Calculated properties

clean anatase TiO<sub>2</sub>(101) surface, surface Ti atom (bonded to 5 O, and to As of the adsorbate; 0.8 Å below the adsorbate-free surface's top heavy atom) beside intact adsorbed AsH3, adsorbed at a surface density of 0.86 × 10¹⁴ per cm² by PBEsol ΔSCF on r²SCAN+rVV10 geometries (remark: its lab check passed, but had no case like this; less sure for a transition metal in a compound) => ΔE<sub>B</sub>(Ti 2p3/2) relative to the substrate line -0.10 eV
bare C54-TiSi2(001), surface Ti atom (bonded to 6 Si, and to O of the adsorbate; level with the adsorbate-free surface's top heavy atom) beside reacted SOCl2 (split into S (on Si and Ti), O (on Si and Ti) and 2 × Cl (on Ti)), coverage 0.64 per nm² by PBEsol ΔSCF on r²SCAN+rVV10 geometries (remark: its lab check passed, but had no case like this; the thin slab distorts; the surface is metastable, as it has a lower form; other products may be lower) => ΔE<sub>B</sub>(Ti 2p3/2) relative to the substrate line 0.78 eV